{"formula": "HfMo3N4", "sg": "C2/m", "case": "-2% uniaxial strain along [001]", "xc": "r²SCAN", "mean atomic volume [Å³ per atom]": 10.4}
{"formula": "CeZnPO", "sg": "R-3m", "case": "-0.75% biaxial strain in the (10-10) plane", "xc": "MACE-MPA-0 (machine-learned potential)", "mean atomic volume [Å³ per atom]": 17.6}
{"formula": "Ag2TiS3", "sg": "Cmc2_1", "xc": "r²SCAN", "mean atomic volume [Å³ per atom]": 22.4}
{"formula": "SnPt3Se8", "sg": "C2/m", "xc": "r2SCAN+D3(BJ)", "mean atomic volume [Å³ per atom]": 22.7}
{"formula": "RuPd8", "sg": "I4/mmm", "xc": "HSE", "mean atomic volume [Å³ per atom]": 15.0}
{"formula": "BiInF6", "sg": "P3", "xc": "SevenNet-l3i5 (machine-learned potential)", "remark": "doubtful: it relaxed to a cell whose proportions differ from the given one's by over 8%", "mean atomic volume [Å³ per atom]": 18.9}
{"formula": "AsS2", "sg": "P63/mmc", "xc": "DFT-LDA", "mean atomic volume [Å³ per atom]": 17.9}
{"formula": "Ba2Mn2Rh2As3P", "sg": "C2", "case": "at 1.5 GPa", "xc": "r²SCAN", "mean atomic volume [Å³ per atom]": 20.1}